Relaxed structures from a DFT study of CH3 adsorbed on Mo(110) precovered with 1.7 C6H6 per nm²

They can include metastable forms and reference structures, such as a clean host or a free molecule. Learned potentials proposed many of the starting structures, and made any amorphous part.

A slab (C19H21Mo100), relaxed in rev-vdW-DF2 with the first 50 atoms held:
140
Lattice="13.6343 0 0 -4.5448 12.8545 0 0 0 22.5" pbc="T T F"
Mo 0 0 6
Mo 2.727 0 6
Mo 5.454 0 6
Mo 8.181 0 6
Mo 10.907 0 6
Mo -0.909 2.571 6
Mo 1.818 2.571 6
Mo 4.545 2.571 6
Mo 7.272 2.571 6
Mo 9.998 2.571 6
Mo -1.818 5.142 6
Mo 0.909 5.142 6
Mo 3.636 5.142 6
Mo 6.363 5.142 6
Mo 9.089 5.142 6
Mo -2.727 7.713 6
Mo 0 7.713 6
Mo 2.727 7.713 6
Mo 5.454 7.713 6
Mo 8.181 7.713 6
Mo -3.636 10.284 6
Mo -0.909 10.284 6
Mo 1.818 10.284 6
Mo 4.545 10.284 6
Mo 7.272 10.284 6
Mo 0.909 1.286 8.226
Mo 3.636 1.286 8.226
Mo 6.363 1.286 8.226
Mo 9.089 1.286 8.226
Mo 11.816 1.286 8.226
Mo 0 3.856 8.226
Mo 2.727 3.856 8.226
Mo 5.454 3.856 8.226
Mo 8.181 3.856 8.226
Mo 10.907 3.856 8.226
Mo -0.909 6.427 8.226
Mo 1.818 6.427 8.226
Mo 4.545 6.427 8.226
Mo 7.272 6.427 8.226
Mo 9.999 6.427 8.226
Mo -1.818 8.998 8.226
Mo 0.909 8.998 8.226
Mo 3.636 8.998 8.226
Mo 6.363 8.998 8.226
Mo 9.089 8.998 8.226
Mo -2.727 11.569 8.226
Mo 0 11.569 8.226
Mo 2.727 11.569 8.226
Mo 5.454 11.569 8.226
Mo 8.181 11.569 8.226
Mo 5.445 0.004 10.446
Mo 1.821 2.563 10.439
Mo 7.278 2.561 10.438
Mo 10.004 2.58 10.444
Mo 3.637 5.134 10.428
Mo -2.723 7.698 10.436
Mo -0.019 7.718 10.442
Mo 5.46 7.708 10.435
Mo -0.896 10.281 10.437
Mo 1.803 10.301 10.446
Mo 10.903 0.003 10.464
Mo 13.625 0.003 10.457
Mo -0.895 2.573 10.46
Mo 4.543 2.583 10.473
Mo -1.801 5.136 10.45
Mo 0.93 5.14 10.465
Mo 6.35 5.141 10.462
Mo 9.082 5.156 10.464
Mo 2.719 7.713 10.476
Mo 8.175 7.731 10.46
Mo -3.622 10.271 10.47
Mo 4.548 10.271 10.451
Mo 7.279 10.299 10.453
Mo 3.629 12.839 10.458
Mo -1.819 12.852 10.482
Mo 1.828 6.452 12.549
Mo 3.671 1.291 12.646
Mo 6.368 1.282 12.591
Mo 9.018 1.339 12.587
Mo 11.74 1.267 12.602
Mo 5.524 3.849 12.56
Mo 8.209 3.838 12.601
Mo 10.903 3.824 12.595
Mo -0.024 3.861 12.646
Mo -0.897 6.42 12.582
Mo 10.013 6.413 12.565
Mo 9.094 8.967 12.581
Mo 3.644 9.053 12.573
Mo 8.201 11.54 12.611
Mo -2.768 11.554 12.577
Mo 2.767 11.574 12.589
Mo 5.459 11.627 12.613
Mo 0.911 1.282 12.714
Mo 2.738 3.876 12.689
Mo 4.576 6.431 12.657
Mo 7.301 6.4 12.747
Mo -1.809 8.989 12.68
Mo 0.943 8.963 12.729
Mo 6.374 8.98 12.685
Mo 0.013 11.528 12.699
C 6.964 12.425 14.332
C 4.822 8.297 14.601
C -1.604 10.667 14.63
H 11.577 0.622 14.731
C 2.382 1.311 14.766
C 3.252 2.485 14.754
C 0.392 2.787 14.789
C 1.261 3.955 14.773
C 4.599 6.869 14.843
C -0.62 8.4 14.802
H 5.996 12.041 14.757
C 0.956 1.467 14.925
C 2.687 3.803 14.905
C 5.744 6.01 14.877
C 7.093 6.548 14.937
C 7.261 7.989 14.862
C 6.134 8.876 14.875
C 0.723 8.969 14.913
H 3.964 8.959 14.854
C -1.784 9.238 14.868
C 0.85 10.412 14.896
H -2.489 11.282 14.898
C -0.293 11.273 14.883
H 7.772 11.849 14.86
H 4.279 2.356 15.11
H -0.633 2.924 15.145
H 0.835 4.905 15.109
H -0.735 7.353 15.117
H 2.799 0.392 15.169
H 5.616 4.979 15.228
H 8.228 8.39 15.191
H 1.8 10.834 15.24
H 3.669 6.559 15.326
H -2.699 8.867 15.332
H 6.216 9.856 15.345
H 0.39 0.695 15.448
H 3.263 4.572 15.418
H 7.873 5.95 15.414
H 1.5 8.382 15.409
H -0.205 12.235 15.391

A slab (C19H21Mo100), relaxed in rev-vdW-DF2 with the first 50 atoms held:
140
Lattice="13.6343 0 0 -4.5448 12.8545 0 0 0 22.5" pbc="T T F"
Mo 0 0 6
Mo 2.727 0 6
Mo 5.454 0 6
Mo 8.181 0 6
Mo 10.907 0 6
Mo -0.909 2.571 6
Mo 1.818 2.571 6
Mo 4.545 2.571 6
Mo 7.272 2.571 6
Mo 9.998 2.571 6
Mo -1.818 5.142 6
Mo 0.909 5.142 6
Mo 3.636 5.142 6
Mo 6.363 5.142 6
Mo 9.089 5.142 6
Mo -2.727 7.713 6
Mo 0 7.713 6
Mo 2.727 7.713 6
Mo 5.454 7.713 6
Mo 8.181 7.713 6
Mo -3.636 10.284 6
Mo -0.909 10.284 6
Mo 1.818 10.284 6
Mo 4.545 10.284 6
Mo 7.272 10.284 6
Mo 0.909 1.286 8.226
Mo 3.636 1.286 8.226
Mo 6.363 1.286 8.226
Mo 9.089 1.286 8.226
Mo 11.816 1.286 8.226
Mo 0 3.856 8.226
Mo 2.727 3.856 8.226
Mo 5.454 3.856 8.226
Mo 8.181 3.856 8.226
Mo 10.907 3.856 8.226
Mo -0.909 6.427 8.226
Mo 1.818 6.427 8.226
Mo 4.545 6.427 8.226
Mo 7.272 6.427 8.226
Mo 9.999 6.427 8.226
Mo -1.818 8.998 8.226
Mo 0.909 8.998 8.226
Mo 3.636 8.998 8.226
Mo 6.363 8.998 8.226
Mo 9.089 8.998 8.226
Mo -2.727 11.569 8.226
Mo 0 11.569 8.226
Mo 2.727 11.569 8.226
Mo 5.454 11.569 8.226
Mo 8.181 11.569 8.226
Mo 1.824 2.568 10.44
Mo 7.278 2.566 10.446
Mo 10.007 2.579 10.446
Mo 3.643 5.136 10.431
Mo 11.809 5.142 10.43
Mo 0.001 7.711 10.441
Mo 5.457 7.707 10.441
Mo 1.815 10.289 10.43
Mo 3.63 12.843 10.446
Mo 9.076 12.845 10.45
Mo 2.704 -0.001 10.455
Mo 5.429 0.007 10.472
Mo 10.903 0.002 10.462
Mo -0.898 2.576 10.456
Mo 4.54 2.588 10.464
Mo 0.916 5.139 10.476
Mo 6.344 5.14 10.464
Mo 9.074 5.162 10.472
Mo -2.711 7.692 10.454
Mo 2.732 7.706 10.476
Mo 8.173 7.734 10.455
Mo -3.61 10.265 10.479
Mo -0.885 10.275 10.454
Mo 4.543 10.27 10.457
Mo 7.275 10.299 10.45
Mo 6.389 1.266 12.586
Mo 9.021 1.333 12.599
Mo 11.755 1.268 12.611
Mo -0.061 3.846 12.584
Mo 5.488 3.832 12.577
Mo 8.207 3.837 12.587
Mo 10.913 3.816 12.593
Mo 1.844 6.406 12.571
Mo 10.012 6.42 12.569
Mo 9.081 8.997 12.58
Mo 3.624 9.057 12.585
Mo -2.73 11.578 12.581
Mo 0.01 11.557 12.569
Mo 2.766 11.576 12.594
Mo 5.448 11.63 12.612
Mo 8.188 11.561 12.604
Mo 0.92 1.277 12.673
Mo 3.677 1.271 12.744
Mo 2.722 3.829 12.679
Mo -0.901 6.429 12.692
Mo 4.564 6.438 12.679
Mo 7.298 6.393 12.743
Mo -1.839 9.012 12.743
Mo 0.907 8.988 12.692
Mo 6.373 8.986 12.675
C 6.961 12.427 14.338
C 1.082 2.971 14.612
C 0.679 7.227 14.636
C 4.825 8.264 14.611
H 11.555 0.62 14.747
H 5.991 12.03 14.748
C 2.114 0.732 14.843
C 7.279 8.027 14.844
C 3.438 1.33 14.93
C 0.932 1.54 14.867
C 3.536 2.777 14.89
H 0.187 3.575 14.874
C 2.373 3.615 14.868
C 5.818 6.011 14.887
C -0.617 6.598 14.885
H 1.558 6.607 14.9
C 7.151 6.58 14.93
C 4.644 6.832 14.868
C -1.78 7.436 14.864
C 0.838 8.66 14.883
C -1.673 8.887 14.927
H 3.96 8.909 14.875
C 6.127 8.878 14.867
C -0.342 9.474 14.862
H 7.77 11.857 14.869
H 4.478 3.204 15.246
H 5.724 4.98 15.241
H 10.906 6.995 15.195
H 8.237 8.456 15.167
H -0.246 10.515 15.194
H -2.523 12.541 15.165
H 0.021 1.16 15.33
H 6.184 9.861 15.336
H 4.243 0.768 15.408
H 2.405 4.578 15.381
H -0.672 5.621 15.367
H 7.946 6.005 15.408
H 3.743 6.485 15.378
H 1.737 9.039 15.37
H -2.47 9.449 15.419

A slab (C19H21Mo100), relaxed in rev-vdW-DF2 with the first 50 atoms held:
140
Lattice="13.6343 0 0 -4.5448 12.8545 0 0 0 22.5" pbc="T T F"
Mo 0 0 6
Mo 2.727 0 6
Mo 5.454 0 6
Mo 8.181 0 6
Mo 10.907 0 6
Mo -0.909 2.571 6
Mo 1.818 2.571 6
Mo 4.545 2.571 6
Mo 7.272 2.571 6
Mo 9.998 2.571 6
Mo -1.818 5.142 6
Mo 0.909 5.142 6
Mo 3.636 5.142 6
Mo 6.363 5.142 6
Mo 9.089 5.142 6
Mo -2.727 7.713 6
Mo 0 7.713 6
Mo 2.727 7.713 6
Mo 5.454 7.713 6
Mo 8.181 7.713 6
Mo -3.636 10.284 6
Mo -0.909 10.284 6
Mo 1.818 10.284 6
Mo 4.545 10.284 6
Mo 7.272 10.284 6
Mo 0.909 1.286 8.226
Mo 3.636 1.286 8.226
Mo 6.363 1.286 8.226
Mo 9.089 1.286 8.226
Mo 11.816 1.286 8.226
Mo 0 3.856 8.226
Mo 2.727 3.856 8.226
Mo 5.454 3.856 8.226
Mo 8.181 3.856 8.226
Mo 10.907 3.856 8.226
Mo -0.909 6.427 8.226
Mo 1.818 6.427 8.226
Mo 4.545 6.427 8.226
Mo 7.272 6.427 8.226
Mo 9.999 6.427 8.226
Mo -1.818 8.998 8.226
Mo 0.909 8.998 8.226
Mo 3.636 8.998 8.226
Mo 6.363 8.998 8.226
Mo 9.089 8.998 8.226
Mo -2.727 11.569 8.226
Mo 0 11.569 8.226
Mo 2.727 11.569 8.226
Mo 5.454 11.569 8.226
Mo 8.181 11.569 8.226
Mo 5.45 0.003 10.445
Mo 12.718 2.587 10.419
Mo 0.901 5.142 10.433
Mo 6.351 5.131 10.446
Mo 2.726 7.724 10.435
Mo 8.188 7.714 10.435
Mo 4.53 10.282 10.431
Mo 13.625 0.006 10.466
Mo 1.82 2.561 10.472
Mo 4.569 2.563 10.45
Mo 7.28 2.583 10.45
Mo 10.004 2.575 10.467
Mo 3.628 5.148 10.454
Mo 9.068 5.147 10.459
Mo 11.805 5.143 10.475
Mo -2.717 7.715 10.475
Mo 0.016 7.709 10.462
Mo 5.458 7.711 10.462
Mo -3.629 10.29 10.451
Mo -0.919 10.27 10.453
Mo 1.798 10.289 10.479
Mo 7.275 10.289 10.477
Mo -1.81 12.834 10.454
Mo 3.625 12.851 10.476
Mo 6.356 12.853 10.45
Mo 0.887 1.286 12.559
Mo 9.049 1.322 12.573
Mo 11.789 1.26 12.628
Mo 10.91 3.814 12.576
Mo 2.765 3.851 12.573
Mo 5.432 3.878 12.571
Mo 8.191 3.859 12.598
Mo 4.533 6.438 12.577
Mo -1.816 9.003 12.572
Mo 0.894 8.994 12.589
Mo 3.644 9.001 12.581
Mo 6.305 9.022 12.587
Mo 2.793 11.535 12.615
Mo -2.751 11.588 12.589
Mo 8.189 11.568 12.617
Mo 3.598 1.301 12.742
Mo 6.341 1.284 12.694
Mo -0.008 3.869 12.684
Mo -0.912 6.426 12.748
Mo 1.823 6.423 12.673
Mo 7.258 6.432 12.663
Mo 9.07 8.991 12.692
Mo -0.002 11.574 12.682
Mo 5.46 11.611 12.658
Mo 10.002 6.423 12.751
C 7.002 12.423 14.384
C 1.718 4.699 14.603
C 7.383 8.137 14.612
C 1.568 12.339 14.618
H 11.594 0.643 14.735
H 2.613 4.079 14.84
C 8.389 5.887 14.816
C 0.712 6.941 14.841
H 6.007 12.052 14.767
C -0.892 12.534 14.836
C 6.268 0.914 14.886
C 3.762 1.13 14.932
C 5.088 1.72 14.901
C 0.425 4.059 14.861
C -0.731 4.901 14.899
C 1.885 6.122 14.87
C -0.62 6.35 14.931
C 9.722 6.473 14.92
C 7.215 6.71 14.856
C 9.835 7.923 14.869
H 6.493 8.759 14.863
C 8.677 8.771 14.867
C 0.277 11.701 14.867
H 2.456 11.716 14.875
H 7.765 11.898 15
H 8.294 4.84 15.141
H 5.177 2.76 15.237
H 0.807 7.984 15.174
H -2.861 8.362 15.227
H -1.844 12.093 15.162
H 7.187 1.287 15.341
H 0.388 3.075 15.334
H 11.968 4.459 15.256
H 6.291 6.329 15.294
H 2.812 6.501 15.305
H 0.233 10.716 15.334
H 2.955 1.68 15.423
H 8.719 9.734 15.379
H 10.477 5.906 15.466
H -1.382 6.917 15.467
